{"compound": "reaction Al(Me-amd)(CH3)* → Al(CH3)* + Me-amd* on Cu(111)", "system": "Me-amd: N,N'-dimethylacetamidinate", "method": "optB88-vdW//rev-vdW-DF2", "remark": "the same calculation in rev-vdW-DF2 missed its lab check", "activation barrier from the adsorbed reactant [eV]": 1.15}
{"compound": "Ir(111) clean surface", "system": "reaction Pt(MeCp)Me3 → C9H15Pt* + H* (dissociative adsorption), 1.02 nm² simulation cell", "method": "r²SCAN+rVV10", "Bader charge of the reacting C atom at the transition state [e]": -0.09, "Bader charge of the reacting H atom at the transition state [e]": 0.07}
{"compound": "native cobalt oxide, modelled as wurtzite CoO(0001) with 5.7 bridging OH/nm²", "system": "reaction OH* + BuSH → SBu* + H2O (BuSH = butanethiol), in-plane cell area 1.40 nm², pressure of the gas 10 Pa", "method": "transition-state theory on rev-vdW-DF2//r²SCAN+rVV10", "remark": "this method missed its lab check on sticking probabilities; includes a rearrangement of the surface; this method nearly closes the oxide's gap", "log10 of the net rate per site in s⁻¹, ignoring competing reactions (150 °C)": 4.4, "log10 of the net rate per site in s⁻¹, ignoring competing reactions (250 °C)": 4.4, "log10 of the net rate per site in s⁻¹, ignoring competing reactions (350 °C)": 4.3, "log10 of the net rate per site in s⁻¹, ignoring competing reactions (450 °C)": 4.3}
{"compound": "clean (100) surface of MgO", "system": "surface O atom (bonded to 5 Mg; level with the surface's top heavy atom; one of 16 alike)", "method": "HSE06 ΔSCF on r²SCAN+rVV10 geometries", "core-level O 1s binding energy (from the vacuum level, calibrated to one measured line) [eV]": 533.56, "core-level O 1s binding-energy shift (relative to the substrate's own line) [eV]": -0.14}
{"compound": "Ga2O3 in the amorphous phase", "system": "O atom (bonded to 3 Ga; 2.74 Å from the defect) at interstitial H (charge -1; as H on metal; nearest metals Ga at 1.6 Å, Ga at 1.9 Å, Ga at 2.8 Å, Ga at 2.9 Å and Ga at 2.9 Å)", "method": "DFT (r2SCAN)", "remark": "such values missed their lab check; a learned potential made the glass; usually not the lowest form at this charge", "quadrupole coupling C_Q of ¹⁷O [MHz]": 5.00, "field-gradient asymmetry η": 0.60}
{"compound": "an isolated pair of neutral Be and Sc atoms", "system": "lowest electronic state found, relative to the separate atoms", "method": "scalar-relativistic r²SCAN", "remark": "not checked against measurements", "interaction energy (2.2 Å apart) [eV]": -0.692}
{"compound": "ScAl3", "space_group": "Pm-3m, No. 221", "system": "Cl_i center, HCl/H2 atmosphere at 1 bar per gas, in the absence of compound formation", "method": "DFT (r2SCAN)", "remark": "not checked against measurements", "log10 of the solubility in Cl atoms per host atom (100 °C)": -62.3, "log10 of the solubility in Cl atoms per host atom (400 °C)": -36.3, "log10 of the solubility in Cl atoms per host atom (800 °C)": -24.1}
{"compound": "SiHCl3 adsorbate on the Si termination of TiSi(210) (axis convention b < c < a)", "method": "rev-vdW-DF2", "remark": "some starts fell apart, so it may be short-lived", "shortest bond from adsorbate Cl to surface Ti [Å]": 2.54, "shortest bond from adsorbate Si to surface Ti [Å]": 2.50, "shortest bond from adsorbate Si to surface Si [Å]": 2.90, "shortest bond from adsorbate H to surface Ti [Å]": 1.81, "longest Cl-Si bond length within the adsorbate [Å]": 2.26, "Si-H bond length within the adsorbate [Å]": 1.67}
{"compound": "InGaZnO4 in the amorphous phase", "system": "In atom (bonded to 5 O; to 6 O without the defect; 2.19 Å from the defect) at an O vacancy (charge 0; the missing O was bonded to 2 In and 1 Zn; nearest metals Zn at 1.7 Å, In at 1.8 Å, In at 2.2 Å, Zn at 2.7 Å and Zn at 3.1 Å)", "method": "HSE06 on r²SCAN geometries", "remark": "such values missed their lab check, which had only other elements; a learned potential made the glass", "quadrupole coupling C_Q of ¹¹⁵In [MHz]": -228}
{"compound": "C2H6 adsorbate on a bare germanium (100) substrate, p(2×2) buckled-dimer surface", "system": "non-dissociative adsorption, θ = 0.78 nm⁻²", "method": "ωB97M-V//r²SCAN+rVV10", "remark": "the same calculation in r2SCAN+rVV10 missed its lab check", "adsorption energy (negative if bound) [eV]": -0.35}
{"compound": "Ru", "space_group": "P63/mmc, No. 194", "system": "tensile axis ∥ [10-10], all other σij = 0", "method": "DFT (r2SCAN)", "remark": "not checked against measurements", "engineering tensile strain at the peak stress [%]": 15}
{"compound": "amorphous SiO2 with a surface OH density of 4.1 nm⁻²", "system": "band of the antisymmetric deformation of CH3 bonded to Si (4 modes per cell) at the reacting site after the step O-H* + SiMe3Cl → O-SiMe2Cl* + CH4, slab model with a cell area of 1.5 nm²", "method": "r²SCAN+rVV10", "remark": "not checked against measurements; one small patch, and a learned potential made the glass; the product may have lower forms", "infrared intensity (per cell, field normal to the surface) [km/mol]": 6.8}